GGA-PBE run on TeO2, two-dimensional crystal finished: ionisation energy = 6.1 eV
GW (G0W0@PBE) run on HgSiCS (P3m1) (remark: doubtful: the step to a band edge, which was taken from another method's bands, may not hold here) finished: computed electronic band gap = 0.7 eV
LAK run on half-Heusler TiCoSb (F-43m) finished: computed direct gap Eg,dir = 1.932 eV
GGA-PBEsol run on Ce2GaSb4As (I4mm) finished: a-axis lattice constant = 4.392 angstrom, unit cell dimension c = 19.57 angstrom, calculated density = 8.021 g/cm3, mean nearest-neighbour distance = 3.106 angstrom
GGA-PBE run on Ga4AlBN6 (P3m1) finished: computed direct gap Eg,dir = 2.484 eV
GGA-PBE run on NbVN2 (P3m1), +0.5% biaxial strain in the (0001) plane finished: volume = 10 Å³/atom
LAK run on In2ScAlN4 (I-4), on the lattice of In2GaAlN4 finished: electron effective mass m* = 0.35 m_e
HSE06@PBE run on Cs2Nb2I3Br3 (Amm2), -1% biaxial strain in the (001) plane finished: computed direct gap Eg,dir = 1.649 eV
RPBE run on In2AsSb (P-4m2), at 3 GPa finished: lowest zone-centre optic mode frequency (negative when imaginary) = 39.65 1/cm
vdW-DF run on Ti3Se2Te4 (P3m1) finished: DOS near EF (about ±0.2 eV) = 0.404 states/eV per atom
GGA-PBEsol run on Cd4S3Se (Pm) finished: volume = 26 Å³/atom
PBE+D3(BJ) run on ReMo3S8 (P-6m2) finished: DOS near EF (about ±0.4 eV) = 0.256 states/eV per atom, spin polarisation near the Fermi level = 7.88 %, max. atomic spin moment ms = 0.178 μB
GGA-PBEsol run on ZnSnN2 (R3m), on the lattice of ZnGeN2 finished: mean nearest-neighbour distance = 1.929 angstrom, average Sn-site bond length (4 nearest neighbors) = 2.001 angstrom
GGA-PBEsol run on Sn3SSe2 (I4/mmm), on the lattice of Ge3SSe2 finished: mean nearest-neighbour distance = 2.709 angstrom, average Sn-site bond length (6 nearest neighbors) = 2.747 angstrom
GGA-PBE run on tetragonal rutile SnO2 finished: computed direct gap Eg,dir = 1.049 eV [expt.: band gap = 3.6 eV (bulk)]
HSE06@PBE run on LuYAl2O6 (P4/mmm) finished: computed electronic band gap = 4.8 eV